Crystal, System, Functional, Remark, Atomic s spin population ρ_s in the PAW sphere [electrons]
melt-quenched amorphous InGaZnO4 (quench rate 270 K/ps), "H atom (neighbours Zn at 1.79 Å (which has 4 O), In at 2.06 Å (4 O); nearest O at 2.43 and 2.52 Å) with the most spin in its sphere at interstitial H (charge 0; as H on metal; nearest metals Zn at 1.8 Å, In at 2.1 Å, In at 2.7 Å, Ga at 3.2 Å and In at 3.5 Å)", r²SCAN, a learned potential made the glass; the structure isn't a minimum in HSE06; this form is never the stable one in HSE06, 0.174